Calculated properties

An O atom (bonded to 3 Ga; 3.00 Å from the defect) at an O vacancy holding one H (charge +1; as H on metal; the missing O was bonded to 2 In, 1 Ga and 1 Zn; nearest metals In at 2.1 Å, Zn at 2.2 Å, Ga at 2.2 Å, In at 2.8 Å and Ga at 3.3 Å) in amorphous InGaZnO4 (cooled at 3 K/ps) was studied in r2SCAN meta-GGA (remark: such values missed their lab check; a learned potential made the glass; includes a lasting rearrangement of the glass), where its ¹⁷O quadrupolar coupling constant C_Q equals 3.58 MHz and its electric field gradient asymmetry parameter equals 0.34.

Within HSE06 on r²SCAN geometries, an O atom (bonded to 2 In and 1 Ga; 3.01 Å from the defect) at an O vacancy (charge 0; the missing O was bonded to 1 In and 2 Ga; nearest metals Ga at 1.5 Å, In at 1.9 Å, Ga at 2.4 Å, Ga at 2.7 Å and Ga at 3.5 Å) in amorphous In-Ga oxide (In:Ga = 3:1) (remark: such values missed their lab check; a learned potential made the glass) is found to have a ¹⁷O quadrupolar coupling constant C_Q of 5.06 MHz.

Within r2SCAN meta-GGA, an O atom (neighbours Ga at 1.86 Å (which has 5 O), Zn at 1.91 Å (4 O), In at 2.06 Å (5 O); 2.53 Å from the defect) at an O vacancy (charge +2; the missing O was bonded to 1 In and 2 Ga; nearest metals In at 1.8 Å, Ga at 1.9 Å, Ga at 2.2 Å, Ga at 3.5 Å and Zn at 3.7 Å) in amorphous indium gallium zinc oxide with an atomic ratio of In:Ga:Zn = 1:2:1 (remark: such values missed their lab check; a learned potential made the glass; includes a lasting rearrangement of the glass) is found to have a ¹⁷O quadrupolar coupling constant C_Q of 5.37 MHz and an electric field gradient asymmetry parameter of 0.50.

An O atom (bonded to 3 In and 1 Zn; 3.48 Å from the defect) at an O vacancy holding one H (charge +1; as H on metal; the missing O was bonded to 2 In and 1 Zn; nearest metals In at 2.1 Å, In at 2.1 Å, Zn at 2.2 Å, In at 3.2 Å and Zn at 3.2 Å) in amorphous indium gallium zinc oxide with an atomic ratio of In:Ga:Zn = 5:1:3 was studied in LAK on r²SCAN geometries (remark: such values missed their lab check; a learned potential made the glass), where its ¹⁷O quadrupolar coupling constant C_Q equals -0.89 MHz.

An O atom (bonded to 2 In and 1 Ga at 1.89 to 2.19 Å) in amorphous oxide of In and Ga in the atomic ratio 1:1 (defect-free, quenched sample 1) was studied in r2SCAN meta-GGA (remark: such values missed their lab check; a learned potential made the glass), where its ¹⁷O quadrupolar coupling constant C_Q equals 5.06 MHz and its electric field gradient asymmetry parameter equals 0.63.